formula	symmetry	case	theory	remark	result
monoclinic SnHfS₄	C2/m	ultrathin sheet, thickness of 3 layers	PBE+D3(BJ)	-	cleavage energy 0.4 J/m2
Mg2Ag5	C2/m	-	MACE-MPA-0 (machine-learned potential)	without LO-TO splitting	highest-frequency Γ mode without LO–TO splitting 220 cm^-1
KNa	Pm-3m	-	PBEsol	doubtful: it includes the strain energy of another functional's geometry	mixing energy relative to Na and K in the Im3̄m structure 18.20 meV per atom
rock-salt lanthanum monotelluride	-	-	PBE+D3(BJ)	-	D(E) averaged from about 0.2 eV below to about 0.2 eV above E_F 0.710 states/eV per atom; mean carrier speed at the Fermi energy 6.244 10⁵ m/s